AgZnGaS3 (space group Cm), +1% biaxial strain in the (001) plane; DFT (r2SCAN) (remark: doubtful); directionally averaged hole effective mass (harmonic mean) 1.199 m_0
GeC (space group R3m); DFT-PBEsol; mean atomic volume 11.9 A^3/atom
RbIBr (space group Cm); hybrid DFT (HSE06) (remark: doubtful); electron effective mass 0.40 m_0
Ca2Cu2ZnO2S2 (space group I4/mmm); DFT-PBEsol; calculated Eg 0.61 eV